Calculated properties

Crystal	Symmetry	System	Method	Result
SrNbN₂	R3̄m	-	DFT-r2SCAN	density 6.52 g/cm³; energy above competing phases 153 meV/atom; cohesive energy 5.60 eV/atom; states at Fermi level 0.44 per eV per atom
GaN: the GaN(10−10) surface with 4 Mg added and 3 Ga removed, structure c26c65	-	-	our DFT code (PBEsol)	energy from the start 0.38 eV
CrVO4-type TiPO₄	-	-	DFT-r2SCAN	energy of formation -2.8 eV/atom
KLa₃Sb₂	P4/nmm	-	DFT-PBE	energy of formation -0.8 eV/atom
K₂BaO₂	R3̄m	-	DFT-HSE06	theoretical least direct gap 3.08 eV
K₂Tl₁₀U₃O₁₅	Cm	-	DFT-PBEsol	net moment 0.0 μB/atom
Ga₄AlAs₅	Cmc2₁	-	r2SCAN+rVV10	energy of formation -0.5 eV/atom
PbMgF6	R-3	-	DFT-HSE06	theoretical band gap 5.4 eV
BaPtGa	P2₁3	-	r2SCAN+rVV10	net moment 0.0 μB/atom
C-doped Al₆Ga₃₀N₃₆	-	-	HSE06 momentum matrix elements and transition energies	radiative electron capture coefficient 0.564 10⁻¹³ cm³/s
CsNi₄Ga₂Se₂	P4/mmm	spin-unpolarized	DFT-PBE	density 6.63 g/cm³; cohesive energy 3.81 eV/atom; states at Fermi level 0.63 per eV per atom
SnO₂ containing 10^17 N atoms/cm³, grown at 900 °C and anion richness 1 (0 = anion-poor, 1 = anion-rich)	-	-	VASP (PBEsol)	acceptor level 1.06 eV